Computed values

crystal & space group & system & theory & remark & electron effective mass m* [m_0] \\
\hline
α-SnSe & - & uniaxially strained by +1.5% along [100], zero transverse strain & rev-vdW-DF2 & doubtful: the k-points may have missed a band edge, or a crossing of bands & 0.22 \\
Li2MgSb2O7 & I4/mmm & at p = 12 GPa & PBE & doubtful & 0.42 \\